triclinic CsHS$_2$O$_7$(001) surface in P$\bar{1}$, #2, film thickness 8.6 Å
functional: PBEsol
ionization energy: 7.11 eV

cubic TaMo$_3$(110) surface in Fm$\bar{3}$m, #225, film thickness 8.9 Å
functional: PBEsol
work function: 4.67 eV

Ca2Al3 in Fdd2, (100) surface, 12.7 Å film
functional: PET-MAD-S 1.6 (machine-learned potential)
surface energy: 0.92 J/m2

orthorhombic MoSTe in Imm2, #44, two-dimensional (2D) nanosheet, number of layers: 2
functional: TASK
calculated band gap: 1.20 eV

hexagonal Ta$_3$Se$_4$(0001) surface in P6$_3$/m, #176, film thickness 8.5 Å
functional: PBEsol
surface energy: 1.15 J/m2

monoclinic Na$_2$ScSbSe$_3$S in Pm, #6
functional: PBEsol
density: 4.299 g/cm³
mean distance to the nearest neighbour: 2.754 Å
lattice constant a: 6.925 Å
lattice constant b: 3.940 Å
lattice constant c: 7.172 Å
β of the conventional cell: 108.0 °

cubic Lu$_8$CNO$_6$ in Fm$\bar{3}$m, #225
functional: MACE-MPA-0 (machine-learned potential)
volume: 13.2 Å³/atom

double perovskite In$_2$MnNiO$_6$(010) surface, film thickness 8.0 Å
functional: HSE06
surface energy: 1.42 J/m2

A15 W3Si in Pm-3n
functional: HSE06
calculated band gap: 0.00 eV
measured: band gap 0 eV (A15, a metal, no gap)

tetragonal CoPtNi$_2$ in I$\bar{4}$m2, #119
functional: LDA
calculated band gap: 0.00 eV

monoclinic NiCu(001) surface in C2/m, #12, film thickness 3.8 Å
functional: PET-OMat-S (machine-learned potential)
surface energy: 1.84 J/m2

tetragonal VPtGa in I4mm, #107
functional: v2-sregTM
density of states within about 0.2 eV of the Fermi level: 0.812 states/eV per atom
mean Fermi velocity: 2.328 10⁵ m/s

rhombohedral SrPtO$_3$(10$\bar{1}$1) surface in R$\bar{3}$, #148, film thickness 9.2 Å
functional: r2SCAN+rVV10
ionization energy: 5.10 eV

trigonal ZrNb$_2$MoN$_4$ in P3m1, #156, neutral native nitrogen interstitial, cell size N$_{atoms}$ = 32
functional: r2SCAN
largest shift of a host atom: 0.650 Å

Ba2IrO4 in I4/mmm, S substituting for O (next to 1 Ir), 1 in 20
functional: HSE12s
density of states within about 0.4 eV of the Fermi level: 0.349 states/eV per atom

trigonal AuSnAs in P3m1, #156
functional: PBEsol
lowest optical phonon at the zone centre (negative if imaginary): 96.67 cm⁻¹